Calculated properties

formula	space group	method	result
YRh2B2	Fddd	r2SCAN	field gradient Vzz (Y) 6.10 ×10²¹ V/m²; field gradient's asymmetry (Y) 0.93; field gradient Vzz (Rh) 4.98 ×10²¹ V/m²; field gradient's asymmetry (Rh) 0.35; field gradient Vzz (B) -1.07 ×10²¹ V/m²; field gradient's asymmetry (B) 0.83
Y3Mg3ZnGa2	P-62m	r2SCAN	field gradient Vzz (Zn) -0.04 ×10²¹ V/m²; field gradient Vzz (Ga) -4.35 ×10²¹ V/m²; field gradient's asymmetry (Ga) 0.00; quadrupole coupling size (Ga) 18.0 MHz; highest NQR line (Ga) 9.00 MHz
Bi2CuSnSe5	Cmc21	r2SCAN+rVV10	field gradient Vzz (Cu) 1.87 ×10²¹ V/m²; field gradient's asymmetry (Cu) 0.37; quadrupole coupling size (Cu) 9.96 MHz; highest NQR line (Cu) 5.09 MHz; field gradient Vzz (Sn) 3.65 ×10²¹ V/m²; field gradient's asymmetry (Sn) 0.23
Ag3NbS4	Pmn21	r2SCAN	field gradient Vzz (Nb) 0.53 ×10²¹ V/m²; field gradient's asymmetry (Nb) 0.10; quadrupole coupling size (Nb) 4.13 MHz; highest NQR line (Nb) 0.687 MHz